Calculations on RbMgAuS<sub>2</sub> in Cmme with r2SCAN+rVV10 shifted to the HSE06 gap yield a RI (long-wavelength limit) of 2.19, an optical dielectric constant of 4.80, a refractive index n (λ = 589 nm) of 2.30, a birefringence Δn at long wavelengths of 0.090, a double refraction for 589 nm light of 0.107 and an Abbe value of 14.
Calculations on Cs2NaAlBr6 in P-3m1 with r2SCAN+rVV10 shifted to the HSE06 gap yield a RI (long-wavelength limit) of 1.78, an optical dielectric constant of 3.15, a refractive index n (λ = 589 nm) of 1.81, a birefringence Δn at long wavelengths of 0.009, a double refraction for 589 nm light of 0.011 and an Abbe value of 35.
Calculations on BaPtF in R-3m with r2SCAN shifted to the HSE06 gap yield a RI (long-wavelength limit) of 3.11, an optical dielectric constant of 9.66, a refractive index n (λ = 589 nm) of 4.36, a birefringence Δn at long wavelengths of 1.198, a double refraction for 589 nm light of 2.702 and a direct optical absorption onset E<sub>onset</sub> at 1 μm⁻¹ of 1.58 eV.
With r2SCAN+rVV10 shifted to the HSE06 gap, we obtain for PuICl2 in Cmcm a RI (long-wavelength limit) of 2.16, an optical dielectric constant of 4.67, a refractive index n (λ = 589 nm) of 2.29, a birefringence Δn at long wavelengths of 0.156, a double refraction for 589 nm light of 0.246 and a direct optical absorption onset E<sub>onset</sub> at 1 μm⁻¹ of 2.43 eV.
Calculations on dimethylammonium trichlorocuprate in P-1 with r2SCAN+rVV10 shifted to the HSE06 gap yield a RI (long-wavelength limit) of 1.72, an optical dielectric constant of 2.95, a refractive index n (λ = 589 nm) of 1.76, a birefringence Δn at long wavelengths of 0.157, a double refraction for 589 nm light of 0.201 and an Abbe value of 18.
Calculations on Tl<sub>2</sub>VI<sub>4</sub>Br<sub>2</sub> in C2/m with r2SCAN+U+rVV10 shifted to the HSE06 gap yield a RI (long-wavelength limit) of 2.89, an optical dielectric constant of 8.35, a refractive index n (λ = 589 nm) of 1.99, a birefringence Δn at long wavelengths of 0.417, a double refraction for 589 nm light of 0.770 and a direct optical absorption onset E<sub>onset</sub> at 1 μm⁻¹ of 1.21 eV.
Calculations on Cs<sub>2</sub>La<sub>4</sub>Cu<sub>4</sub>S<sub>9</sub> in C2/m with r2SCAN+rVV10 shifted to the HSE06 gap yield a RI (long-wavelength limit) of 2.46, an optical dielectric constant of 6.06, a refractive index n (λ = 589 nm) of 2.69, a birefringence Δn at long wavelengths of 0.058, a double refraction for 589 nm light of 0.137 and a direct optical absorption onset E<sub>onset</sub> at 1 μm⁻¹ of 2.68 eV.
With r2SCAN+rVV10 shifted to the HSE06 gap, we obtain for BaCa<sub>2</sub>MnSe<sub>4</sub> in Cmcm a RI (long-wavelength limit) of 2.29, an optical dielectric constant of 5.26, a refractive index n (λ = 589 nm) of 2.42, a birefringence Δn at long wavelengths of 0.025, a double refraction for 589 nm light of 0.025 and a direct optical absorption onset E<sub>onset</sub> at 1 μm⁻¹ of 3.21 eV.
Calculations on MgSnI<sub>4</sub> in C2/m with r2SCAN+rVV10 shifted to the HSE06 gap yield a RI (long-wavelength limit) of 2.37, an optical dielectric constant of 5.61, a refractive index n (λ = 589 nm) of 2.56, a birefringence Δn at long wavelengths of 0.138, a double refraction for 589 nm light of 0.184 and an Abbe value of 8.7.
With r2SCAN shifted to the HSE06 gap, we obtain for LaCuS<sub>2</sub> in Pnma a RI (long-wavelength limit) of 2.55, an optical dielectric constant of 6.48, a refractive index n (λ = 589 nm) of 2.77, a birefringence Δn at long wavelengths of 0.094, a double refraction for 589 nm light of 0.151 and a direct optical absorption onset E<sub>onset</sub> at 1 μm⁻¹ of 2.81 eV.
Calculations on Cs<sub>2</sub>(N<sub>3</sub>)I in P4/mbm with r2SCAN+rVV10 shifted to the HSE06 gap yield a RI (long-wavelength limit) of 1.78, an optical dielectric constant of 3.18, a refractive index n (λ = 589 nm) of 1.82, a birefringence Δn at long wavelengths of 0.160, a double refraction for 589 nm light of 0.178 and an Abbe value of 30.
Calculations on Pb<sub>2</sub>BiSbO<sub>8</sub> in Cmmm with r2SCAN shifted to the HSE06 gap yield a RI (long-wavelength limit) of 2.69, an optical dielectric constant of 7.23, a refractive index n (λ = 589 nm) of 2.11, a birefringence Δn at long wavelengths of 0.631, a double refraction for 589 nm light of 1.958 and a direct optical absorption onset E<sub>onset</sub> at 1 μm⁻¹ of 1.44 eV.
With r2SCAN shifted to the HSE06 gap, we obtain for KHgRu<sub>2</sub>O<sub>8</sub> in P-1 a RI (long-wavelength limit) of 3.51, an optical dielectric constant of 12.3, a refractive index n (λ = 589 nm) of 1.61, a birefringence Δn at long wavelengths of 1.366, a double refraction for 589 nm light of 1.050 and a direct optical absorption onset E<sub>onset</sub> at 1 μm⁻¹ of 0.62 eV.
Calculations on Fr<sub>2</sub>PdC<sub>2</sub> in P-3m1 with r2SCAN shifted to the HSE06 gap yield a RI (long-wavelength limit) of 2.24, an optical dielectric constant of 5.03, a refractive index n (λ = 589 nm) of 2.58, a birefringence Δn at long wavelengths of 0.483, a double refraction for 589 nm light of 0.921 and a direct optical absorption onset E<sub>onset</sub> at 1 μm⁻¹ of 2.53 eV.
With r2SCAN+rVV10 shifted to the HSE06 gap, we obtain for TlHgPF<sub>6</sub> in Cm a RI (long-wavelength limit) of 1.87, an optical dielectric constant of 3.49, a refractive index n (λ = 589 nm) of 1.95, a birefringence Δn at long wavelengths of 0.260, a double refraction for 589 nm light of 0.350 and an Abbe value of 13.
With r2SCAN shifted to the HSE06 gap, we obtain for Na<sub>2</sub>Tm<sub>2</sub>B<sub>2</sub>TeO<sub>10</sub> in P2<sub>1</sub>/c a RI (long-wavelength limit) of 1.75, an optical dielectric constant of 3.06, a refractive index n (λ = 589 nm) of 1.77, a birefringence Δn at long wavelengths of 0.018, a double refraction for 589 nm light of 0.019 and an Abbe value of 52.
Calculations on C<sub>14</sub>H<sub>16</sub>N<sub>2</sub>S<sub>2</sub> in P2<sub>1</sub>/c with r2SCAN+rVV10 shifted to the HSE06 gap yield a RI (long-wavelength limit) of 1.84, an optical dielectric constant of 3.39, a refractive index n (λ = 589 nm) of 1.89, a birefringence Δn at long wavelengths of 0.446, a double refraction for 589 nm light of 0.520 and an Abbe value of 21.
With r2SCAN+rVV10 shifted to the HSE06 gap, we obtain for C<sub>19</sub>H<sub>15</sub>NO<sub>3</sub>S in P-1 a RI (long-wavelength limit) of 1.97, an optical dielectric constant of 3.88, a refractive index n (λ = 589 nm) of 2.16, a birefringence Δn at long wavelengths of 0.566, a double refraction for 589 nm light of 0.840 and a direct optical absorption onset E<sub>onset</sub> at 1 μm⁻¹ of 2.50 eV.
Calculations on Cs2Li2SiS4 in P-1 with r2SCAN+rVV10 shifted to the HSE06 gap yield a RI (long-wavelength limit) of 1.95, an optical dielectric constant of 3.79, a refractive index n (λ = 589 nm) of 2.00, a birefringence Δn at long wavelengths of 0.023, a double refraction for 589 nm light of 0.028 and an Abbe value of 25.
With r2SCAN shifted to the HSE06 gap, we obtain for CsNa3(NO3)4 in R32 a RI (long-wavelength limit) of 1.54, an optical dielectric constant of 2.38, a refractive index n (λ = 589 nm) of 1.56, a birefringence Δn at long wavelengths of 0.223, a double refraction for 589 nm light of 0.239 and an Abbe value of 41.
With r2SCAN+rVV10 shifted to the HSE06 gap, we obtain for Ni2Al2Se5 in P-3m1 a RI (long-wavelength limit) of 2.85, an optical dielectric constant of 8.15, a refractive index n (λ = 589 nm) of 3.44, a birefringence Δn at long wavelengths of 0.023, a double refraction for 589 nm light of 0.290 and a direct optical absorption onset E<sub>onset</sub> at 1 μm⁻¹ of 2.16 eV.
With r2SCAN+U shifted to the HSE06 gap, we obtain for CeZrV<sub>2</sub>O<sub>6</sub> in R3 a RI (long-wavelength limit) of 2.27, an optical dielectric constant of 5.16, a refractive index n (λ = 589 nm) of 2.32, a birefringence Δn at long wavelengths of 0.032, a double refraction for 589 nm light of 0.572 and a direct optical absorption onset E<sub>onset</sub> at 1 μm⁻¹ of 2.03 eV.
With r2SCAN+rVV10 shifted to the HSE06 gap, we obtain for Au(O<sub>2</sub>)F in C222<sub>1</sub> a RI (long-wavelength limit) of 2.62, an optical dielectric constant of 6.89, a refractive index n (λ = 589 nm) of 3.36, a birefringence Δn at long wavelengths of 0.742, a double refraction for 589 nm light of 0.889 and a direct optical absorption onset E<sub>onset</sub> at 1 μm⁻¹ of 2.26 eV.
Calculations on BaSc2Se4 in Pnma with r2SCAN+rVV10 shifted to the HSE06 gap yield a RI (long-wavelength limit) of 2.68, an optical dielectric constant of 7.16, a refractive index n (λ = 589 nm) of 3.00, a birefringence Δn at long wavelengths of 0.082, a double refraction for 589 nm light of 0.126 and a direct optical absorption onset E<sub>onset</sub> at 1 μm⁻¹ of 2.37 eV.